Simulation summary

r²SCAN run on indium zinc oxide (amorphous, 2 In per 1 Zn), O atom (bonded to 2 In and 2 Zn; 3.03 Å from the defect) at interstitial H (charge -1; as a hydroxyl; nearest metals Zn at 2.4 Å, Zn at 2.7 Å, Zn at 2.7 Å, In at 2.8 Å and In at 2.9 Å) (remark: not checked against measurements; a learned potential made the glass; it may ionize in a larger cell; metals trap two of the electrons, and in HSE06 such forms are almost never as stable as charge +1; includes a lasting rearrangement of the glass; without the cell's charged background, about 0.2 eV higher per unit of positive charge; with the core hole its sign may differ) finished: initial-state contribution to the O 1s binding energy shift from the average over O atoms in the defect-free film = -0.07 eV, initial-state O 1s core-level shift (CLS) from the same atom's binding energy in the pristine structure = -0.18 eV